[LDA] scheelite ScVO4, (001) surface plane, 5.3 Å film (remark: doubtful: it includes the strain energy of another functional's geometry): surface formation energy = 0.86 J/m^2
[HSE03] La3NTeSe [P2_1/m], (110) surface plane, 3.8 Å film (remark: doubtful: it includes the strain energy of another functional's geometry): surface formation energy = 0.65 J/m^2
[HSE06] RuRh2Pt [I4/mmm], (100) surface plane, 3.8 Å film (remark: doubtful: it includes the strain energy of another functional's geometry): surface formation energy = 2.68 J/m^2
[rev-vdW-DF2] Ca5RhPd4 [P4/mmm], (101) surface, 10.3 Å film (remark: doubtful: it includes the strain energy of another functional's geometry): surface formation energy = 1.16 J/m^2